Crystal & Space group & Functional & Real part of the relative permittivity at 633 nm & Imaginary relative permittivity (2nk) at 633 nm \\
\hline
monoclinic ZnTi₅N₆ & C2/m & r2SCAN meta-GGA & -2.6 & 3.2 \\